At the harmonic transition-state theory on rev-vdW-DF2 level, the CH3C(N)NC(CH2)O* + O* → CH3C(N)NC(CH)O* + OH* step on the (111) surface of Cu (remark: this method missed its lab check on barriers) shows a log10(kf/s⁻¹) at 200 °C, per site at unit coverages of 2.1, a log10(kf/s⁻¹) at 300 °C, per site at unit coverages of 4.1, a log10(kf/s⁻¹) at 400 °C, per site at unit coverages of 5.4 and a log10 of the reverse reaction rate per site in s⁻¹ at unit coverages and 300 °C of 5.2. At the harmonic transition-state theory on rev-vdW-DF2 level, CH3O(a) → CH3(a) + O(a) on TiN(100)-N/Ti (remark: this method missed its lab check on barriers; a structure isn't fully relaxed) shows a log10(kf/s⁻¹) at 200 °C of -7.8, a log10(kf/s⁻¹) at 300 °C of -4.1, a log10(kf/s⁻¹) at 400 °C of -1.5 and a log10 of the reverse reaction rate per site in s⁻¹ at unit coverages and 300 °C of -4.8. According to harmonic transition-state theory on RPBE//rev-vdW-DF2, the elementary step NH3* + Cl* → NH2* + HCl* on Al/Co-terminated CoAl(110) has a log10(kf/s⁻¹) at 200 °C, per site at unit coverages of -4.9, a log10(kf/s⁻¹) at 300 °C, per site at unit coverages of -1.9, a log10(kf/s⁻¹) at 400 °C, per site at unit coverages of 0.3 and a log10 of the reverse reaction rate per site in s⁻¹ at unit coverages and 300 °C of 8.4. According to harmonic transition-state theory on r2SCAN+rVV10//rev-vdW-DF2, the reaction Mo((CH3)3CN)2(N(CH3)2)* → Mo((CH3)3CN)2* + N(CH3)2* on Si-terminated hexagonal MoSi2(10-11) (remark: the same calculation in rev-vdW-DF2 missed its lab check on barriers) has a log10(kf/s⁻¹) at 200 °C of 8.1, a log10(kf/s⁻¹) at 300 °C of 9.0, a log10(kf/s⁻¹) at 400 °C of 9.6 and a log10 of the reverse reaction rate per site in s⁻¹ at unit coverages and 300 °C of 3.4. At the harmonic transition-state theory on r2SCAN+rVV10//rev-vdW-DF2 level, the reaction H2O* + F* → HF* + OH* on Ir(211) (remark: the same calculation in rev-vdW-DF2 missed its lab check on barriers; the saddle is mainly another motion than the bond's breaking) shows a log10(kf/s⁻¹) at 200 °C, per site at unit coverages of 8.0, a log10(kf/s⁻¹) at 300 °C, per site at unit coverages of 8.4, a log10(kf/s⁻¹) at 400 °C, per site at unit coverages of 8.8 and a log10 of the reverse reaction rate per site in s⁻¹ at unit coverages and 300 °C of 9.9. At the harmonic transition-state theory on RPBE//rev-vdW-DF2 level, the reaction Ni(EtCp)2* → Ni(cyclo[C(CHCH3)CHCHCHCH])(EtCp)* + H* on Ni/Si-terminated NiSi(111) shows a log10(kf/s⁻¹) at 200 °C of 6.3, a log10(kf/s⁻¹) at 300 °C of 7.6, a log10(kf/s⁻¹) at 400 °C of 8.5, a log10 of the reverse reaction rate per site in s⁻¹ at unit coverages and 300 °C of 5.7 and a log10 of the probability of reaction per surface impingement from the gas at 300 °C of -8.2. According to harmonic transition-state theory on RPBE//rev-vdW-DF2, CH2CHCH2O* → CHCHCH2O* + H* on Co(0001) has a log10(kf/s⁻¹) at 200 °C of 7.3, a log10(kf/s⁻¹) at 300 °C of 8.3, a log10(kf/s⁻¹) at 400 °C of 9.1 and a log10 of the reverse reaction rate per site in s⁻¹ at unit coverages and 300 °C of 8.6. According to harmonic transition-state theory on optB88-vdW//rev-vdW-DF2, dissociation of adsorbed TiHBr3 into adsorbed TiBr3 and an adsorbed H atom on Al-terminated γ-TiAl(110) (remark: the same calculation in rev-vdW-DF2 missed its lab check on barriers) has a log10(kf/s⁻¹) at 200 °C of 8.4, a log10(kf/s⁻¹) at 300 °C of 9.2, a log10(kf/s⁻¹) at 400 °C of 9.8 and a log10 of the reverse reaction rate per site in s⁻¹ at unit coverages and 300 °C of 8.5. According to harmonic transition-state theory on rev-vdW-DF2, the reaction Ta(CH3)3Cl2* → Ta(CH2)(CH3)2Cl2* + H* on Si-terminated TaSi2(10-12) (remark: this method missed its lab check on barriers; the barrier may be too low, as DFT didn't follow the whole path) has a log10(kf/s⁻¹) at 200 °C of 8.8, a log10(kf/s⁻¹) at 300 °C of 9.6, a log10(kf/s⁻¹) at 400 °C of 10.2, a log10 of the reverse reaction rate per site in s⁻¹ at unit coverages and 300 °C of 2.6 and a log10 of the probability of reaction per surface impingement from the gas at 300 °C of -1.7. At the harmonic transition-state theory on optB88-vdW//rev-vdW-DF2 level, the reaction AlH2(N(CH3)2)* → AlH2* + N(CH3)2* on Al/Sc-terminated Al3Sc(111) (remark: the same calculation in rev-vdW-DF2 missed its lab check on barriers) shows a log10(kf/s⁻¹) at 200 °C of 5.4, a log10(kf/s⁻¹) at 300 °C of 6.8, a log10(kf/s⁻¹) at 400 °C of 7.7, a log10 of the reverse reaction rate per site in s⁻¹ at unit coverages and 300 °C of 8.6 and a log10 of the probability of reaction per surface impingement from the gas at 300 °C of 0.0. At the harmonic transition-state theory on r2SCAN+rVV10//rev-vdW-DF2 level, the surface step HCOOH* + Br* → HCOO* + HBr* on an Mo(110) slab carrying 5.3 preadsorbed Br atoms per nm² (lateral cell area: 1.12 nm²) (remark: the same calculation in rev-vdW-DF2 missed its lab check on clean surfaces' barriers; the layer rearranges into a higher form than its reference, and a lower one may exist) shows a log10(kf/s⁻¹) at 200 °C, per site at unit coverages of -0.6, a log10(kf/s⁻¹) at 300 °C, per site at unit coverages of 1.8, a log10(kf/s⁻¹) at 400 °C, per site at unit coverages of 3.5 and a log10 of the reverse reaction rate per site in s⁻¹ at unit coverages and 300 °C of 9.6. According to harmonic transition-state theory on RPBE//rev-vdW-DF2, CH3CC* → CH3C* + C* on Rh(111) has a log10(kf/s⁻¹) at 200 °C of 5.1, a log10(kf/s⁻¹) at 300 °C of 6.4, a log10(kf/s⁻¹) at 400 °C of 7.3 and a log10 of the reverse reaction rate per site in s⁻¹ at unit coverages and 300 °C of 1.8.